First-principles data

DFT-r2SCAN run on La2PdGa3Ge4 in P-4m2 finished: ε1 at 633 nm = -2.6, absorptive part ε2 of the complex permittivity for 633 nm light = 27
DFT-r2SCAN run on HfCrAl6 in P4/mmm finished: ε1 at 633 nm = 0.82, absorptive part ε2 of the complex permittivity for 633 nm light = 27
DFT-r2SCAN run on Ca1 In1 Pt1 in #189 finished: ε1 at 633 nm = -9.9, absorptive part ε2 of the complex permittivity for 633 nm light = 14
DFT-r2SCAN run on Cu1 Ni2 Zn8 in #12 finished: ε1 at 633 nm = -6.9, absorptive part ε2 of the complex permittivity for 633 nm light = 22
DFT-r2SCAN run on S7 Sc5 in #12 finished: ε1 at 633 nm = 6.8, absorptive part ε2 of the complex permittivity for 633 nm light = 0.76
DFT-r2SCAN run on Cu4 In1 Mg1 in #216 finished: ε1 at 633 nm = -1.4, absorptive part ε2 of the complex permittivity for 633 nm light = 31
DFT-r2SCAN run on Ga2 Mg1 Y2 in #127 finished: ε1 at 633 nm = 3.4, absorptive part ε2 of the complex permittivity for 633 nm light = 16
DFT-r2SCAN run on Au1 Cu2 Pd1 in #225 finished: ε1 at 633 nm = -9.8, absorptive part ε2 of the complex permittivity for 633 nm light = 15
r²SCAN+rVV10 run on O5 Pr9 Sb5 in #85 finished: ε1 at 633 nm = 12, absorptive part ε2 of the complex permittivity for 633 nm light = 6.1
DFT-r2SCAN run on Mo9NiSi6 in I-42m finished: ε1 at 633 nm = -2.8, absorptive part ε2 of the complex permittivity for 633 nm light = 27
r²SCAN+rVV10 run on Sr2RhAs in Amm2 finished: ε1 at 633 nm = 3.5, absorptive part ε2 of the complex permittivity for 633 nm light = 18
DFT-r2SCAN run on Cu4 Dy3 Si4 in #71 finished: ε1 at 633 nm = 5.6, absorptive part ε2 of the complex permittivity for 633 nm light = 19
DFT-r2SCAN run on O5 P1 Te1 in #62 finished: ε1 at 633 nm = 1.9, absorptive part ε2 of the complex permittivity for 633 nm light = 0.23
DFT-r2SCAN run on Al1 Ca1 Li1 Si2 in #119 finished: ε1 at 633 nm = 13, absorptive part ε2 of the complex permittivity for 633 nm light = 20
DFT-r2SCAN run on Ge1 La1 P1 Rh2 in #129 finished: ε1 at 633 nm = -0.91, absorptive part ε2 of the complex permittivity for 633 nm light = 12
DFT-r2SCAN run on IrPtCuGa in F-43m finished: ε1 at 633 nm = -2.0, absorptive part ε2 of the complex permittivity for 633 nm light = 19
DFT-r2SCAN run on Cr1 Mg1 Ni6 in #123 finished: ε1 at 633 nm = -20, absorptive part ε2 of the complex permittivity for 633 nm light = 37
DFT-r2SCAN run on Ag1 Ir3 Y4 in #166 finished: ε1 at 633 nm = -6.1, absorptive part ε2 of the complex permittivity for 633 nm light = 13
DFT-r2SCAN run on B4 Nd1 in #127 finished: ε1 at 633 nm = 1.2, absorptive part ε2 of the complex permittivity for 633 nm light = 8.2
DFT-r2SCAN run on Ca1 In2 Pd1 Pt1 in #129 finished: ε1 at 633 nm = -12, absorptive part ε2 of the complex permittivity for 633 nm light = 12
DFT-r2SCAN run on B1 Sn1 Ti3 in #221 finished: ε1 at 633 nm = 9.6, absorptive part ε2 of the complex permittivity for 633 nm light = 19
DFT-r2SCAN run on Hf3 Re2 Zn1 in #123 finished: ε1 at 633 nm = 11, absorptive part ε2 of the complex permittivity for 633 nm light = 10
DFT-r2SCAN run on BaSrMg2 in Fm-3m finished: ε1 at 633 nm = -2.8, absorptive part ε2 of the complex permittivity for 633 nm light = 13
DFT-r2SCAN run on Ti2NiAs2 in P63/mmc finished: ε1 at 633 nm = 4.7, absorptive part ε2 of the complex permittivity for 633 nm light = 19